Computed values

Compound, Symmetry, Case, Theory, Formation energy E_f [eV]
magnesium telluride (MgTe), "F-43m, no. 216", "neutral Te-site vacancy, Te-rich", r2SCAN+rVV10, 4.0
YOF, "P21/c, no. 14", "neutral O-site vacancy, O-rich", r²SCAN, 7.2
C2H6ClCuN7, P21/c, "neutral Cl vacancy, Cl-rich", r2SCAN+rVV10, 2.6
zinc sulfide (ZnS), "P63mc, no. 186", "neutral Zn-site vacancy, site 2b at 1/3 2/3 0.06, Zn-rich", r²SCAN, 4.7
cadmium arsenide (CdAs2), "I4122, no. 98", "neutral As-site vacancy, As-rich", r2SCAN+rVV10, 1.7
α-WB, -, "neutral B-site vacancy, B-rich", r²SCAN, 0.3
aluminum tantalum oxide (AlTaO4), "C2/m, no. 12", "neutral O-site vacancy, site 4i at 0.36 0 0.3, O-rich", r²SCAN, 6.4
yttrium indium oxide (Y4In2O), "P21/m, no. 11", "neutral O-site vacancy, O-rich", r²SCAN, 6.7
LiMnSc4S8, Cm, "neutral S vacancy, site 2a at 0.63 0 0.88, S-rich", r²SCAN, 0.8
molybdenum boride (Mo3B2), "P4/mbm, no. 127", "neutral Mo-site vacancy, site 2a at 0 0 0, Mo-rich", r²SCAN, 1.4
ordered BeSnAs1.5P0.5, "C2, no. 5", "neutral P-site vacancy, P-rich", r²SCAN, 2.3
BaAgP3O9, "P212121, no. 19", "neutral Ag-site vacancy, Ag-rich", r²SCAN, 1.1
ordered In0.25Ga0.75As, "P-43m, no. 215", "neutral In-site vacancy, In-rich", r2SCAN+rVV10, 3.4
Co-Ga compound CoGa3, "P42/mnm, no. 136", "neutral Ga-site vacancy, site 4c at 0 0.5 0, Ga-rich", r²SCAN, 0.5
gadolinium tantalum oxide (GdTaO4), "P2/c, no. 13", "neutral O-site vacancy, site 4g at 0.27 0.44 0.99, O-rich", r²SCAN, 6.3
strontium zirconium oxide (Sr6ZrO8), "Fm-3m, no. 225", "neutral O-site vacancy, site 24e at 0.21 0 0, O-rich", r²SCAN, 6.8